We ran rev-vdW-DF2 on Ru(tmm)(CO)3 adsorbed on Ru(10-11) (tmm: trimethylenemethane) and found that its shortest Ru-Ru bond length at the adsorbate/surface interface is 2.72 Å, its d$_{min}$(C–Ru), adsorbate C to surface Ru is 1.98 Å, its d$_{min}$(O–Ru), adsorbate O to surface Ru is 2.20 Å, its longest Ru–C bond in the adsorbed species is 2.28 Å, its longest carbon-carbon bond length in the adsorbate is 1.50 Å and its longest C–O bond in the adsorbed species is 1.30 Å.